Calculated properties

MnFe₂Pt₂Pd₇ intermetallic (Pmm2, #25) by PET-OMat-S (machine-learned potential) (remark: without LO-TO splitting) → top zone-centre optical mode 207 1/cm
Na3SbS4 (I-43m), -2% uniaxial strain along [111] by PBEsol (remark: without LO-TO splitting) → top zone-centre optical mode 376 1/cm